DFT results

Task: estimate the r²SCAN shifted to the HSE06 gap result for BeHf2N4Sr [No. 63].
Answer: long-wavelength index of refraction 2.63, high-frequency dielectric constant ε∞ 6.89, optical constant n at 589 nm 2.84, birefringence Δn at long wavelengths 0.122, birefringence at 589 nm 0.265 and direct-transition absorption onset at α = 1 × 10⁴ cm⁻¹ 2.40 eV

Q: What does r²SCAN shifted to the HSE06 gap give for CuNaS2SeZr [No. 63]?
A: The long-wavelength index of refraction is 2.84, the high-frequency dielectric constant ε∞ is 8.05, the optical constant n at 589 nm is 3.33, the birefringence Δn at long wavelengths is 0.519, the birefringence at 589 nm is 1.201 and the direct-transition absorption onset at α = 1 × 10⁴ cm⁻¹ is 1.11 eV.

When CuBr (F-43m) is measured, the refractive index is 2.201 (at 488 nm) and the electronic permittivity is 4.
Q: What does r²SCAN shifted to the HSE06 gap give for gamma-copper(I) bromide?
A: The long-wavelength index of refraction is 2.11, the high-frequency dielectric constant ε∞ is 4.46, the optical constant n at 589 nm is 2.28, the direct-transition absorption onset at α = 1 × 10⁴ cm⁻¹ is 2.21 eV, the calculated offset of the absorption onset above the band gap is 0.01 eV and the direct-transition absorption onset at α = 10 × 10⁴ cm⁻¹ is 4.30 eV.

Q: What does r²SCAN+rVV10 shifted to the HSE06 gap give for AgBaInTe3 [No. 11]?
A: The long-wavelength index of refraction is 2.83, the high-frequency dielectric constant ε∞ is 7.99, the optical constant n at 589 nm is 3.24, the birefringence Δn at long wavelengths is 0.060, the birefringence at 589 nm is 0.104 and the direct-transition absorption onset at α = 1 × 10⁴ cm⁻¹ is 1.27 eV.

Task: estimate the r²SCAN+rVV10 shifted to the HSE06 gap result for NpSeBr [Pmmn].
Answer: long-wavelength index of refraction 2.29, high-frequency dielectric constant ε∞ 5.26, optical constant n at 589 nm 2.50, birefringence Δn at long wavelengths 0.246, birefringence at 589 nm 0.384 and direct-transition absorption onset at α = 1 × 10⁴ cm⁻¹ 2.41 eV

Task: estimate the r²SCAN shifted to the HSE06 gap+SOC result for CaK2O6Pu [No. 225].
Answer: long-wavelength index of refraction 2.04, high-frequency dielectric constant ε∞ 4.15, optical constant n at 589 nm 2.26, direct-transition absorption onset at α = 1 × 10⁴ cm⁻¹ 2.17 eV, calculated offset of the absorption onset above the band gap 0.00 eV and direct-transition absorption onset at α = 10 × 10⁴ cm⁻¹ 3.54 eV

Task: estimate the r²SCAN shifted to the HSE06 gap result for BeCrKS3 [No. 63].
Answer: long-wavelength index of refraction 2.38, high-frequency dielectric constant ε∞ 5.67, optical constant n at 589 nm 2.65, birefringence Δn at long wavelengths 0.252, birefringence at 589 nm 0.499 and direct-transition absorption onset at α = 1 × 10⁴ cm⁻¹ 2.45 eV

Q: What does r²SCAN shifted to the HSE06 gap give for FeMo2S4 [No. 15]?
A: The long-wavelength index of refraction is 4.01, the high-frequency dielectric constant ε∞ is 16.1, the optical constant n at 589 nm is 4.29, the birefringence Δn at long wavelengths is 0.636, the birefringence at 589 nm is 1.450 and the direct-transition absorption onset at α = 1 × 10⁴ cm⁻¹ is 1.17 eV.